Computed values

Within DFT-r2SCAN, an O atom (bonded to 4 In; 3.40 Å from the defect) at an O vacancy holding one H (charge -1; as H on metal; the missing O was bonded to 3 In; nearest metals In at 1.7 Å, In at 2.3 Å, In at 2.5 Å, In at 3.0 Å and In at 3.0 Å) in non-crystalline In-Zn oxide of metal composition In:Zn = 2:1 (remark: not checked against measurements; a learned potential made the glass; the structure isn't a minimum in HSE06; it may ionize in a larger cell; metals trap two of the electrons, and in HSE06 such forms are almost never as stable as charge +1; without the cell's charged background, about 0.2 eV higher per unit of positive charge; with the core hole its sign may differ) is found to have an initial-state O 1s binding-energy shift (relative to its element's mean in the defect-free film) of 0.20 eV and an initial-state O 1s binding-energy shift (relative to the same atom without the defect) of -0.22 eV.

Within DFT-r2SCAN, an O atom (bonded to 2 In and 1 Ga; 3.88 Å from the defect) at an O vacancy holding two H (charge +2; as one H on metal and a hydroxyl; the missing O was bonded to 1 In and 2 Ga; nearest metals Ga at 1.8 Å, Ga at 2.0 Å, In at 2.6 Å, In at 3.3 Å and In at 3.3 Å) in amorphous In-Ga oxide (In:Ga = 2:1) (remark: not checked against measurements; a learned potential made the glass; includes a lasting rearrangement of the glass; without the cell's charged background, about 0.2 eV higher per unit of positive charge; with the core hole its sign may differ) is found to have an initial-state O 1s binding-energy shift (relative to its element's mean in the defect-free film) of 0.34 eV and an initial-state O 1s binding-energy shift (relative to the same atom without the defect) of 0.02 eV.

An O atom (bonded to 1 In and 3 Ga; to 1 In and 2 Ga without the defect; 2.46 Å from the defect) at interstitial H (charge -1; as H on metal; nearest metals Ga at 1.9 Å, In at 1.9 Å, Ga at 3.0 Å, Ga at 3.2 Å and Ga at 3.5 Å) in non-crystalline In-Ga oxide of metal composition In:Ga = 1:5 was studied in DFT-r2SCAN (remark: not checked against measurements; a learned potential made the glass; usually not the lowest form at this charge; without the cell's charged background, about 0.2 eV higher per unit of positive charge; with the core hole its sign may differ), where its initial-state O 1s binding-energy shift (relative to its element's mean in the defect-free film) equals -0.54 eV and its initial-state O 1s binding-energy shift (relative to the same atom without the defect) equals -0.25 eV.

Within DFT-r2SCAN, an O atom (bonded to 3 Ga; 2.95 Å from the defect) at an O vacancy holding one H (charge +1; as H on metal; the missing O was bonded to 1 In and 2 Ga; nearest metals Ga at 1.8 Å, In at 2.2 Å, Ga at 2.5 Å, Ga at 3.4 Å and Ga at 3.8 Å) in amorphous mixed oxide of indium, gallium and zinc in the atomic proportions 2:3:1 (remark: not checked against measurements; a learned potential made the glass; without the cell's charged background, about 0.2 eV higher per unit of positive charge; with the core hole its sign may differ) is found to have an initial-state O 1s binding-energy shift (relative to its element's mean in the defect-free film) of -0.10 eV and an initial-state O 1s binding-energy shift (relative to the same atom without the defect) of -0.09 eV.

An O atom (bonded to 4 In; 3.45 Å from the defect) at interstitial H (charge -1; as a hydroxyl; nearest metals In at 2.6 Å, In at 2.7 Å, In at 2.7 Å, In at 2.7 Å and In at 2.9 Å) in In2O3 in the amorphous state was studied in DFT-r2SCAN (remark: not checked against measurements; a learned potential made the glass; it may ionize in a larger cell; metals trap two of the electrons, and in HSE06 such forms are almost never as stable as charge +1; without the cell's charged background, about 0.2 eV higher per unit of positive charge; with the core hole its sign may differ), where its initial-state O 1s binding-energy shift (relative to its element's mean in the defect-free film) equals 0.11 eV and its initial-state O 1s binding-energy shift (relative to the same atom without the defect) equals 0.02 eV.

An O atom (bonded to 1 In, 1 Ga and 2 Zn; 3.43 Å from the defect) at interstitial H (charge +1; as a hydroxyl; nearest metals Zn at 2.3 Å, Zn at 2.4 Å, Zn at 2.6 Å, In at 2.8 Å and Zn at 3.0 Å) in amorphous In-Ga-Zn oxide (In:Ga:Zn = 5:1:3) was studied in DFT-r2SCAN (remark: not checked against measurements; a learned potential made the glass; without the cell's charged background, about 0.2 eV higher per unit of positive charge; with the core hole its sign may differ), where its initial-state O 1s binding-energy shift (relative to its element's mean in the defect-free film) equals 0.20 eV and its initial-state O 1s binding-energy shift (relative to the same atom without the defect) equals 0.01 eV.

An O atom (bonded to 3 Ga; 3.89 Å from the defect) at interstitial H (charge +1; as a hydroxyl; nearest metals Ga at 2.3 Å, Ga at 2.4 Å, Ga at 2.7 Å, Ga at 2.9 Å and Ga at 3.1 Å) in non-crystalline Ga-Zn oxide of metal composition Ga:Zn = 5:1 was studied in DFT-r2SCAN (remark: not checked against measurements; a learned potential made the glass; without the cell's charged background, about 0.2 eV higher per unit of positive charge; with the core hole its sign may differ), where its initial-state O 1s binding-energy shift (relative to its element's mean in the defect-free film) equals 0.04 eV and its initial-state O 1s binding-energy shift (relative to the same atom without the defect) equals 0.07 eV.

An O atom (bonded to 1 In, 1 Ga and 1 Zn; 3.05 Å from the defect) at an O vacancy with one H 2.4 Å away (charge -1; as H on metal; the missing O was bonded to 2 Ga and 1 Zn; the metals nearest to the vacant site are Zn at 1.4 Å, Ga at 1.4 Å, Ga at 2.0 Å, Zn at 3.4 Å and Zn at 3.7 Å) in melt-quenched amorphous InGaZnO4 (quench rate 3 K/ps) was studied in DFT-r2SCAN (remark: not checked against measurements; a learned potential made the glass; it may ionize in a larger cell; metals trap two of the electrons, and in HSE06 such forms are almost never as stable as charge +1; without the cell's charged background, about 0.2 eV higher per unit of positive charge; with the core hole its sign may differ), where its initial-state O 1s binding-energy shift (relative to its element's mean in the defect-free film) equals -0.45 eV and its initial-state O 1s binding-energy shift (relative to the same atom without the defect) equals -0.22 eV.

Within DFT-r2SCAN, an O atom (bonded to 1 In and 2 Ga; 3.94 Å from the defect) at interstitial H (charge -1; as H on metal; nearest metals In at 1.9 Å, In at 2.1 Å, Ga at 2.8 Å, In at 3.0 Å and Ga at 3.0 Å) in amorphous mixed oxide of indium, gallium and zinc in the atomic proportions 1:4:1 (remark: not checked against measurements; a learned potential made the glass; usually not the lowest form at this charge; without the cell's charged background, about 0.2 eV higher per unit of positive charge; with the core hole its sign may differ) is found to have an initial-state O 1s binding-energy shift (relative to its element's mean in the defect-free film) of 0.25 eV and an initial-state O 1s binding-energy shift (relative to the same atom without the defect) of -0.20 eV.

An O atom (bonded to 4 Zn; 3.90 Å from the defect) at interstitial H (charge -1; as H on metal; nearest metals Zn at 1.6 Å, Zn at 1.7 Å, Zn at 3.1 Å, Zn at 3.5 Å and Ga at 3.5 Å) in non-crystalline Ga-Zn oxide of metal composition Ga:Zn = 1:5 was studied in DFT-r2SCAN (remark: not checked against measurements; a learned potential made the glass; usually not the lowest form at this charge; includes a lasting rearrangement of the glass; without the cell's charged background, about 0.2 eV higher per unit of positive charge; with the core hole its sign may differ), where its initial-state O 1s binding-energy shift (relative to its element's mean in the defect-free film) equals 0.27 eV and its initial-state O 1s binding-energy shift (relative to the same atom without the defect) equals 0.01 eV.

Within DFT-r2SCAN, an O atom (bonded to 1 Ga and 2 Zn; 3.43 Å from the defect) at interstitial H (charge -1; as H on metal; nearest metals Zn at 1.7 Å, Ga at 1.8 Å, Ga at 2.7 Å, Zn at 2.8 Å and Zn at 3.0 Å) in non-crystalline Ga-Zn oxide of metal composition Ga:Zn = 1:2 (remark: not checked against measurements; a learned potential made the glass; usually not the lowest form at this charge; includes a lasting rearrangement of the glass; without the cell's charged background, about 0.2 eV higher per unit of positive charge; with the core hole its sign may differ) is found to have an initial-state O 1s binding-energy shift (relative to its element's mean in the defect-free film) of -0.26 eV and an initial-state O 1s binding-energy shift (relative to the same atom without the defect) of -0.02 eV.

Within DFT-r2SCAN, an O atom (bonded to 2 In and 2 Zn; 2.64 Å from the defect) at interstitial H (charge +1; as a hydroxyl; nearest metals Zn at 2.3 Å, Zn at 2.3 Å, In at 2.5 Å, In at 2.6 Å and In at 2.7 Å) in non-crystalline In-Zn oxide of metal composition In:Zn = 5:1 (remark: not checked against measurements; a learned potential made the glass; without the cell's charged background, about 0.2 eV higher per unit of positive charge; with the core hole its sign may differ) is found to have an initial-state O 1s binding-energy shift (relative to its element's mean in the defect-free film) of 0.01 eV and an initial-state O 1s binding-energy shift (relative to the same atom without the defect) of 0.07 eV.

An O atom (bonded to 3 Ga; 3.35 Å from the defect) at interstitial H (charge +1; as a hydroxyl; nearest metals Ga at 2.4 Å, Ga at 2.5 Å, Zn at 2.9 Å, In at 3.1 Å and Ga at 3.2 Å) in amorphous mixed oxide of indium, gallium and zinc in the atomic proportions 1:2:1 was studied in DFT-r2SCAN (remark: not checked against measurements; a learned potential made the glass; without the cell's charged background, about 0.2 eV higher per unit of positive charge; with the core hole its sign may differ), where its initial-state O 1s binding-energy shift (relative to its element's mean in the defect-free film) equals 0.83 eV and its initial-state O 1s binding-energy shift (relative to the same atom without the defect) equals 0.30 eV.

Within DFT-r2SCAN, an O atom (bonded to 3 Ga; 2.32 Å from the defect) at interstitial H (charge -1; as H on metal; nearest metals Ga at 1.5 Å, Ga at 2.6 Å, Ga at 3.4 Å, Ga at 3.4 Å and Ga at 3.5 Å) in Ga2O3 in the amorphous state (remark: not checked against measurements; a learned potential made the glass; usually not the lowest form at this charge; without the cell's charged background, about 0.2 eV higher per unit of positive charge; with the core hole its sign may differ) is found to have an initial-state O 1s binding-energy shift (relative to its element's mean in the defect-free film) of -0.44 eV and an initial-state O 1s binding-energy shift (relative to the same atom without the defect) of -0.30 eV.

Within DFT-r2SCAN, an O atom (bonded to 2 Ga and 1 Zn; 2.56 Å from the defect) at interstitial H (charge -1; as a hydroxyl; nearest metals Zn at 2.4 Å, Ga at 2.4 Å, Ga at 2.5 Å, Ga at 2.7 Å and In at 2.9 Å) in amorphous In-Ga-Zn oxide (In:Ga:Zn = 3:2:1) (remark: not checked against measurements; a learned potential made the glass; metals trap two of the electrons, and in HSE06 such forms are almost never as stable as charge +1; includes a lasting rearrangement of the glass; without the cell's charged background, about 0.2 eV higher per unit of positive charge; with the core hole its sign may differ) is found to have an initial-state O 1s binding-energy shift (relative to its element's mean in the defect-free film) of -0.56 eV and an initial-state O 1s binding-energy shift (relative to the same atom without the defect) of -0.03 eV.

An O atom (bonded to 2 In and 2 Zn; to 2 In and 1 Zn without the defect; 3.75 Å from the defect) at interstitial H (charge +1; as a hydroxyl; nearest metals Zn at 2.4 Å, Zn at 2.4 Å, Zn at 2.5 Å, In at 2.7 Å and Zn at 2.7 Å) in non-crystalline In-Zn oxide of metal composition In:Zn = 1:5 was studied in DFT-r2SCAN (remark: not checked against measurements; a learned potential made the glass; without the cell's charged background, about 0.2 eV higher per unit of positive charge; with the core hole its sign may differ), where its initial-state O 1s binding-energy shift (relative to its element's mean in the defect-free film) equals 0.27 eV and its initial-state O 1s binding-energy shift (relative to the same atom without the defect) equals 0.55 eV.